Calculated properties

optB86b-vdW run on rocksalt nickel monoxide (110), 7.4 Å film (remark: not the ground state; doubtful) finished: net magnetization = 0.4 μB/atom
WC run on Co, (0001) film, about 14 Å thick, with Ir for the outermost Co finished: net magnetization = 1.2 μB/atom
r²SCAN+rVV10 run on Co2Cu (P2/m), (001) surface, 18.2 Å film finished: net magnetization = 1.2 μB/atom
r2SCAN meta-GGA run on Sr3Fe2O5 (010) (Immm), 5.7 Å film finished: net magnetization = 0.7 μB/atom
PBE+D3(BJ) run on ZrVAs2Cl2 (Pm), freestanding sheet, 1 layer finished: net magnetization = 0.2 μB/atom
GGA-PBEsol run on praseodymium (P6_3/mmc) finished: net magnetization = 2.0 μB/atom
LDA (VWN) run on TaMo, (100) surface slab, about 10 Å thick, with W for the outermost Ta (remark: doubtful) finished: net magnetization = 0.0 μB/atom
GGA-PBEsol run on gadolinium oxyselenide (11-20) (P-3m1), 3.9 Å film finished: net magnetization = 2.8 μB/atom
r2SCAN meta-GGA run on LiCoF4 (P21/c) (remark: not the ground state) finished: net magnetization = 0.7 μB/atom
PBE+U run on SnCrTe3, freestanding sheet finished: net magnetization = 0.6 μB/atom
GGA-PBE run on CsCl-type iron monoaluminide (110), 6.1 Å film finished: net magnetization = 0.9 μB/atom
WC run on Fe2Pt3Ni (001) (P2/m), 13.2 Å film finished: net magnetization = 1.3 μB/atom
r2SCAN meta-GGA run on ilmenite cobalt metatitanate finished: net magnetization = 0.6 μB/atom
r2SCAN meta-GGA run on cubic cobalt diselenide (001) (Pa-3), 11.7 Å film finished: net magnetization = 0.3 μB/atom
GGA-PBEsol run on CoCu (11-20) (P-6m2), 3.7 Å film finished: net magnetization = 0.9 μB/atom
GGA-PBE run on Pd4Co2Si3 (010) (Amm2), 20.6 Å film finished: net magnetization = 0.1 μB/atom